DFT results

1. RbNaZnTe2 (space group C2/c): r2SCAN meta-GGA cell volume per atom 35.5 Å³/atom
2. Sc6AsN5 (space group P31m): LAK cell volume per atom 16.4 Å³/atom
3. ZrW2NbC4 (space group C2/m): r2SCAN meta-GGA cell volume per atom 11.2 Å³/atom
4. Pd6Ni2AuSn3 (space group C2/m): DFT (PBEsol) cell volume per atom 15.3 Å³/atom
5. TiV3In2B2 (space group P3m1): r2SCAN+D3(BJ) cell volume per atom 14.2 Å³/atom
6. LaPd4Ga (space group Cmmm): DFT (PBEsol) cell volume per atom 17.7 Å³/atom
7. NpNi2Ge2 (space group I4/mmm): PET-OMat-S (machine-learned potential) cell volume per atom 16.2 Å³/atom
8. InGaP2 (space group P3m1), (0001) plane strained biaxially by +0.75%: PET-OMat-S (machine-learned potential) cell volume per atom 23.9 Å³/atom
9. Cu2TeSe6 (space group P-31m): DFT (PBEsol) cell volume per atom 20.1 Å³/atom
10. CaPdAgPb2 (space group I-4m2): LAK cell volume per atom 27.8 Å³/atom
11. MnCoPt6 (space group P4mm): DFT (PBEsol) cell volume per atom 14.3 Å³/atom
12. HgGaCl4 (space group P-1), at 4 GPa: r2SCAN+D3(BJ) cell volume per atom 22.7 Å³/atom